Calculated properties

compound & symmetry & case & functional & remark & result \\
\hline
Si_Ge in free-standing puckered monolayer GeSe & - & - & dielectric-dependent range-separated hybrid r²SCAN & such values missed their lab check & (+/0) CTL above the VBM 0.30 eV; (+/0) CTL below the CBM 2.36 eV; ε(+1/0) − E_vac -5.22 eV \\
Al3InP4 & P-43m & point defect Ag_In, an ordered alloy & r²SCAN with HSE06 band edges & less sure for a partly filled d or f shell; may be too deep; the host's gap may be too narrow & (+/0) CTL above the VBM 0.31 eV; (+/0) CTL below the CBM 2.10 eV \\
OH on S's site in free-standing monolayer PdS2 (pentagonal) & - & - & r²SCAN+rVV10+SOC & such values missed their lab check & (+/0) CTL above the VBM -0.22 eV; (+/0) CTL below the CBM 1.64 eV; ε(+1/0) − E_vac -5.97 eV; (0/-) CTL above the VBM 0.92 eV; (0/-) CTL below the CBM 0.49 eV; ε(0/-1) − E_vac -4.82 eV \\
zinc monoxide (ZnO) & - & point defect Pd_Zn, in its lowest form at each charge & DD-r²SCAN & not checked against measurements & (0/-) CTL above the VBM 2.97 eV; d(ET − EV)/dp, 0/-1 level 4 meV/GPa; pressure derivative of the (0/-1) level depth below the conduction-band minimum 12 meV/GPa \\
MgZnSe2 & P-4m2 & interstitial W, an ordered alloy & G₀W₀@r²SCAN + r²SCAN+rVV10 relaxation energies & a lower state may be missing; spin-orbit coupling matters here, and is left out; less sure for a partly filled d or f shell; a charge may not be stable; the host's gap may be too narrow; not converged with the cell's size; not checked against measurements & (+/0) CTL above the VBM 2.99 eV \\
rhombohedral diantimony tritelluride & R-3m & point defect Pd_Sb & DD-RSH-CAM & an unsure finite-size correction; spin-orbit coupling matters here, and is left out; less sure for a partly filled d or f shell; a charge may not be stable; a lower state may be missing; this method missed its lab check & (-/2-) CTL above the VBM 0.14 eV; (-/2-) CTL below the CBM 0.14 eV; (2-/3-) CTL above the VBM 0.19 eV; (2-/3-) CTL below the CBM 0.09 eV \\
alpha-aluminum(III) oxide & R-3c & point defect Hg_Al, net spin 0 μB at charge -1 and 1 μB at charge -2 & HISS & this method missed its lab check & (-/2-) CTL above the VBM 8.20 eV; (-/2-) CTL below the CBM 1.25 eV \\
Ge4SeS3 & P-1 & point defect Sn_S, an ordered alloy, on the 2i site with 3 Ge neighbours at a mean 2.43 Å & r²SCAN+rVV10 with HSE06 band edges & a charge may not be stable & (0/-) CTL above the VBM 0.82 eV; (0/-) CTL below the CBM 0.79 eV; (-/2-) CTL above the VBM 0.89 eV; (-/2-) CTL below the CBM 0.73 eV \\
HfZrO4 & P-1 & interstitial Ta, an ordered alloy & r²SCAN with HSE06 band edges & a lower state may be missing; spin-orbit coupling matters here, and is left out; less sure for a partly filled d or f shell; the host's gap may be too narrow & (0/-) CTL above the VBM 4.75 eV; (0/-) CTL below the CBM 0.63 eV \\
zircon (ZrSiO4) & - & point defect Pd_Zr & HSE06 & less sure for a partly filled d or f shell; the host's gap may be too narrow & (0/-) CTL above the VBM 1.76 eV; (0/-) CTL below the CBM 4.70 eV; (-/2-) CTL above the VBM 2.84 eV; (-/2-) CTL below the CBM 3.62 eV; (2-/3-) CTL above the VBM 4.82 eV; (2-/3-) CTL below the CBM 1.64 eV \\
Zn7MgSe8 & F-43m & point defect Re_Mg, an ordered alloy & HSE06 & spin-orbit coupling matters here, and is left out; less sure for a partly filled d or f shell; the host's gap may be too narrow & (2+/+) CTL above the VBM 0.59 eV; (2+/+) CTL below the CBM 1.91 eV; (+/0) CTL above the VBM 1.63 eV; (+/0) CTL below the CBM 0.86 eV \\
an extra Pb atom in hydrogenated amorphous silicon nitride (SiN:H) with 20% H & - & mean over cells' lowest sites & r²SCAN+rVV10 on r²SCAN geometries & not checked against measurements; the glass is a bond-switching model; the guest binds to a flaw of the glass in some cells; inside a band & (4+/2+) CTL above the VBM -0.35 eV \\
rhombohedral lanthanum aluminium oxide & - & point defect Zr_La & r²SCAN with HSE06 band edges & less sure for a partly filled d or f shell; r2SCAN misplaces the host's 4f levels; a charge may not be stable; the host's gap may be too narrow; this method missed its lab check & (0/-) CTL above the VBM 5.30 eV; (0/-) CTL below the CBM 0.02 eV \\
AlGa3P4 & P-43m & point defect Ti_Al, an ordered alloy & G₀W₀@r²SCAN + r²SCAN relaxation energies & less sure for a partly filled d or f shell; not converged with the cell's size; not checked against measurements & (+/0) CTL above the VBM 1.22 eV \\
gallium mononitride (GaN) & - & Zn_Ga–Be_Ga complex, net spin 0 μB at charge 0 and 1 μB at charge -1 & HSE06 & one charge is never the lowest (negative U) & (0/-) CTL above the VBM 0.41 eV; (0/-) CTL below the CBM 2.80 eV \\
complex of two neighboring Cl_S defects, one in each S plane, in free-standing single-layer 2H-WS2 & - & - & HSE06 & such values missed their lab check & (0/-) CTL above the VBM 2.08 eV; (0/-) CTL below the CBM 0.28 eV; ε(0/-1) − E_vac -4.04 eV \\
indium monophosphide (InP) & - & point defect W_In, in its lowest form at each charge & HSE06 & - & (+/0) CTL above the VBM 1.19 eV; d(ET − EV)/dp, +1/0 level -16 meV/GPa; pressure derivative of the (+1/0) level depth below the conduction-band minimum 104 meV/GPa \\
luzonite AlGa3As4 & - & point defect F_As, an ordered alloy & G₀W₀@r²SCAN + r²SCAN relaxation energies & a charge may not be stable; not converged with the cell's size; not checked against measurements & (0/2-) CTL above the VBM 1.57 eV \\
monoclinic hafnium(IV) oxide & P2_1/c & point defect Fe_i, net spin 4 μB at charge +2 and 3 μB at charge +1 & DD-r²SCAN & - & (2+/+) CTL above the VBM 4.09 eV; (2+/+) CTL below the CBM 2.49 eV \\
HfSiO4 & I41/amd & Si on Hf's site, net spin 1 μB at charge -1 and 0 μB at charge -2 & HISS & this method missed its lab check & (-/2-) CTL above the VBM 6.28 eV; (-/2-) CTL below the CBM 1.93 eV \\
Ga atom inserted into amorphous HfO2 & - & mean over cells' lowest sites & DD-PBE0 on r²SCAN geometries & not checked against measurements; a learned potential made the glass; charge or spin leaves the guest in some cells & (+/0) CTL above the VBM 4.60 eV \\
zinc blende SiGe & - & point defect Au_Si, an ordered alloy, net spin 2 μB at charge +1 and 1 μB at charge 0 & DD-r²SCAN & the spin is unsure & (+/0) CTL above the VBM 0.19 eV; (+/0) CTL below the CBM 0.91 eV \\
A-lanthanum sesquioxide & - & point defect Cu_La & DD-RSH-CAM & not converged with the cell's size; less sure for a partly filled d or f shell; r2SCAN misplaces the host's 4f levels; the carriers may be the host's own; a charge may not be stable; the host's gap may be too wide; this method missed its lab check & (4+/3+) CTL above the VBM 1.29 eV; (4+/3+) CTL below the CBM 4.95 eV \\
MgO & Fm-3m & Re on Mg's site, net spin 1 μB at charge +4 and 2 μB at charge +3 & DD-r²SCAN & an unsure charge correction & (4+/3+) CTL above the VBM 1.03 eV; (4+/3+) CTL below the CBM 7.59 eV \\